CsVP2O7 (P21/c) by r²SCAN+U (remark: the magnetic order is undecided) -> total magnetic moment per atom 0.18 μB/atom
FeGa4N5 (C2) by r²SCAN -> total magnetic moment per atom 0.00 μB/atom
Ca5ZnSn3 (P63/mcm) by r²SCAN -> total magnetic moment per atom 0.00 μB/atom
TlPb2Ta3O10 (Amm2) by r²SCAN -> total magnetic moment per atom 0.00 μB/atom